## pyrite-type tin(IV) oxide (space group Pa-3)
derived from HSE06, and from the study of doping limits (r²SCAN, against HSE06's band edges) results
energy span from the hole-doping limit to the electron-doping limit: 3.69 eV

## chalcopyrite copper indium ditelluride
derived from HSE06, and from the study of doping limits (r²SCAN, against HSE06's band edges) results
energy span from the hole-doping limit to the electron-doping limit: 1.06 eV

## Zn2SnGeP4 (space group I-4)
derived from HSE06, and from the study of doping limits (r²SCAN, against HSE06's band edges) results
energy span from the hole-doping limit to the electron-doping limit: 1.55 eV

## GaAlP2 (space group P-4m2)
derived from HSE06, and from the study of doping limits (r²SCAN, against HSE06's band edges) results
energy span from the hole-doping limit to the electron-doping limit: 3.05 eV

## magnesium tetraboride (space group Pnma)
derived from HSE06, and from the study of doping limits (r²SCAN, against HSE06's band edges) results
energy span from the hole-doping limit to the electron-doping limit: 2.43 eV

## MgSc2Te4 (space group C2/m)
derived from HSE06, and from the study of doping limits (r²SCAN, against HSE06's band edges) results
energy span from the hole-doping limit to the electron-doping limit: 0.74 eV

## Cd8Te7S (space group F-43m)
derived from HSE06, and from the study of doping limits (r²SCAN, against HSE06's band edges) results
energy span from the hole-doping limit to the electron-doping limit: 2.12 eV

## Ba2TiSnO6 (space group Fm-3m)
derived from HSE06, and from the study of doping limits (r²SCAN, against HSE06's band edges) results
energy span from the hole-doping limit to the electron-doping limit: 2.75 eV

## Ga4TiO8 (space group C2/m)
derived from HSE06, and from the study of doping limits (r²SCAN, against HSE06's band edges) results
energy span from the hole-doping limit to the electron-doping limit: 1.91 eV

## Ba2Ag2Te3 (space group C2/m)
derived from HSE06, and from the study of doping limits (r²SCAN, against HSE06's band edges) results
energy span from the hole-doping limit to the electron-doping limit: 0.87 eV

## Ge3Te2Se (space group P3m1)
derived from HSE06, and from the study of doping limits (r²SCAN+rVV10, against HSE06's band edges) results
energy span from the hole-doping limit to the electron-doping limit: 0.55 eV

## Zn2PN3 (space group Cmc21)
derived from HSE06+D3, and from the study of doping limits (r²SCAN, against HSE06's band edges) results
energy span from the hole-doping limit to the electron-doping limit: 3.14 eV

## Be2GeSiAs4 (space group I-4)
derived from HSE06, and from the study of doping limits (r²SCAN, against HSE06's band edges) results
energy span from the hole-doping limit to the electron-doping limit: 1.67 eV

## LiCaSb (space group Pnma)
derived from HSE06, and from the study of doping limits (r²SCAN, against HSE06's band edges) results
energy span from the hole-doping limit to the electron-doping limit: 2.64 eV

## Al4C2SeS (space group P2_1)
derived from HSE06, and from the study of doping limits (r²SCAN, against HSE06's band edges) results
energy span from the hole-doping limit to the electron-doping limit: 2.21 eV

## orthorhombic dicalcium silicide
derived from HSE06, and from the study of doping limits (r²SCAN, against HSE06's band edges) results
energy span from the hole-doping limit to the electron-doping limit: 1.74 eV